compound, system, functional, remark, ¹⁷O QCC (C_Q) [MHz], EFG asymmetry parameter η
amorphous InGaZnO₄ with a low mass density of 5.24 g cm⁻³, "O atom (bonded to 2 In and 1 Zn; 3.89 Å from the defect) at interstitial H (charge +1; as a hydroxyl; nearest metals Zn at 2.7 Å, Zn at 2.7 Å, Zn at 2.7 Å, Zn at 3.5 Å and In at 3.8 Å)", DFT (r2SCAN), such values missed their lab check; a learned potential made the glass, 5.00, 0.72